Simulation summary

| crystal | case | method | remark | result |
|---|---|---|---|---|
| amorphous HfO2 surface with OH groups at a density of 6.7 nm⁻², following the adsorption step Ru(PhEt)(Et-chd) + O-H* → O-Ru(PhEt)(Et-chd·H)* | H2 adsorbed, 1.19 nm² periodic slab model | r²SCAN+rVV10 | one patch of a glass that a learned potential made; the precursor's own reaction is doubtful | dipole moment change per cell upon adsorption (positive end outward = positive) -0.03 e Å; adsorption-energy ZPE correction 0.07 eV; adsorption entropy from harmonic vibrational frequencies at 250 °C and 1 bar -83 J/(mol K) |
| clean TiN(100) | reaction C6H9* + H2 → BuCCH + H* at a full inhibitor layer of 1-hexyne (bound by BuCCH → C6H9* + ½ H2; 5.6 per nm²), 1.78 nm² supercell, gas pressure 10 Pa | transition-state theory on r²SCAN+rVV10 | this method missed its lab check on layers' densities and losses; may be too slow, as its settled product isn't used | lg(k_des/s⁻¹) for gaseous product desorption, T = 250 °C 5.5; log10 of the probability of reaction per gas-surface collision at 250 °C -12.1 |